DFT results

r2SCAN run on Ba2CaMnSe4 in Pnma, orthorhombic finished: E_form = -1.98 eV per atom
r²SCAN+U run on NiSc2O4 in P4_122, tetragonal finished: largest atomic magnetic moment = 1.66 μ_B, lowest energy among non-FM spin configurations, referenced to FM = -2 meV per magnetic atom
r²SCAN+rVV10 run on Li4Tl2BiSb in P6_3/mmc, hexagonal finished: E_form = -0.42 eV per atom
r²SCAN+U run on Ni2WO5 in P-1, triclinic finished: ρ = 7.12 g/cm³, formation energy ΔEcp relative to the most competing phases = 121 meV atom⁻¹
r²SCAN+DMFT at 600 K with a fixed double counting, paramagnetic run on Ti5Co2GaC5 in P4/mmm, tetragonal, double counting: fixed, bands: r2scan, kelvin: 600 finished: DMFT spectral gap in the paramagnetic state = 0.0 eV, DMFT quasiparticle mass enhancement m*/mb = 1.50, Sommerfeld coefficient γ per formula unit from DMFT = 15.8 mJ/(mol K²), largest PM-state long-lived site magnetic moment along one axis calculated with DMFT = 0.33 μ_B, largest DMFT instantaneous on-site magnetic moment (z component) = 1.49 μ_B
r2SCAN run on Li3S2 in R-3, rhombohedral finished: cell volume per atom = 16.9 Å³/atom
r²SCAN+rVV10 run on ZrW2O7 in P-1, triclinic finished: E_form = -2.69 eV per atom
r²SCAN+U run on weberite-type Ag2NiCrF7 (remark: the magnetic order is undecided) finished: magnetic moment = 0.09 μ_B/atom
r2SCAN run on CaCo3O6 in Cmcm, (021) surface finished: surface energy γ = 1.46 J m-2
r²SCAN+rVV10 run on Ag3ScZrTe5 in Pm, monoclinic finished: cell volume per atom = 26.6 Å³/atom
r²SCAN+rVV10 run on zinc blende indium antimonide finished: ρ = 5.67 g/cm³, cohesive energy (E_coh) = 2.92 eV per atom; vs experimental value: density 5774 kg/m³ (zincblende, 300 K), cohesive energy 523 kJ/mol (298 K, enthalpy of atomization at 25 C)
HSEsol run on Ba2Sb2Te5 in P21/c, no spin finished: cell volume per atom = 35.3 Å³/atom
r2SCAN run on Co5Cu3Be6 in P4/mmm, tetragonal finished: cell volume per atom = 9.2 Å³/atom
r²SCAN+U run on Ti2O3 in Cc finished: ρ = 4.22 g/cm³; vs experimental value: Ti2O3 (corundum type, R-3c): density 4486 kg/m³
r2SCAN run on FeIr3 in I4/mmm, (111) surface finished: surface energy γ = 2.67 J m-2
r2SCAN run on Rb2Se2O7 in P1, triclinic finished: E_form = -1.19 eV per atom